Q: What does r²SCAN+U shifted to the HSE06 gap give for Li3CuFe2O6 [C2/m]?
A: The calculated onset above band gap is 0.28 eV, the onset of direct absorption at 10 per μm is 2.76 eV, the direct absorption at 589 nm is 0.00 per μm and the efficiency of an ideal solar cell 0.5 μm thick by direct absorption is 12.7 %.

Task: estimate the r2SCAN result for MgNi2Zn [P4/mmm].
Answer: reflectance (450 nm) 39 %, reflectance (550 nm) 56 %, reflectance (633 nm) 63 % and reflectance (650 nm) 64 %

Q: What does r2SCAN give for La2MgNi2 [Immm]?
A: The mean Bader basin volume (La) is 25.1 Å³, the mean Bader basin volume (Mg) is 11.0 Å³ and the mean Bader basin volume (Ni) is 25.3 Å³.

Q: What does r²SCAN+rVV10 shifted to the HSE06 gap give for MgMnSb2S4Br2 [C2/m]?
A: The refractive index at 589 nm (at 26° from c) is 2.67, the refractive index at 589 nm (at 27° from a) is 3.09 and the refractive index at 589 nm (along b) is 3.17.

Q: What does r²SCAN+rVV10 give for C11H6N2O [P2_1/c]?
A: The energy above hull is 441 meV/atom, the cohesive energy is 5.40 eV/atom and the density is 1.39 g/cm³.

Q: What does r²SCAN+rVV10 give for the 121Sb nuclear gamma resonance (NGR) spectrum of Ba2ZnSbP [P2_1/m]?
A: The isomer shift against InSb (Sb) is 0.97 mm/s, the quadrupole coupling (Sb) is -4.78 mm/s, the field gradient Vzz (Sb) is 10.9 ×10²¹ V/m² and the field gradient's asymmetry (Sb) is 0.78.

Task: estimate the r²SCAN+SOC result for K3Ag3P2 [R-3m].
Answer: valence spin splitting 0.00 meV, valence spin splitting coefficient α 0.00 eV Å, conduction spin splitting 0.00 meV and conduction spin splitting coefficient α 0.00 eV Å

Task: estimate the r²SCAN+U result for FePdTeO6 [P4_2nm].
Answer: hole mass (in the ab plane) 2.5 m_e and hole mass (along c) 4.1 m_e

Q: What does r²SCAN+SOC give for Bi6PuO12 [R-3]?
A: The valence spin splitting is 0.00 meV, the valence spin splitting coefficient α is 0.00 eV Å, the conduction spin splitting is 0.00 meV and the conduction spin splitting coefficient α is 0.00 eV Å.

Task: estimate the r²SCAN+U result for Li2FeWO6 [P1].
Answer: electron mass (at 20° from c) 0.83 m_e and electron mass (at 20° from a) 1.8 m_e

Q: What does r2SCAN give for W3Pt11 [Amm2]?
A: The elastic constant (C11) is 476 GPa, the elastic constant (C12) is 199 GPa, the elastic constant (C13) is 218 GPa, the elastic constant (C22) is 485 GPa, the elastic constant (C23) is 220 GPa and the elastic constant (C33) is 454 GPa.

Q: What does r2SCAN give for Ti2Sn [Cmcm]?
A: The mean interband ε2 from 800 to 2500 nm is 34.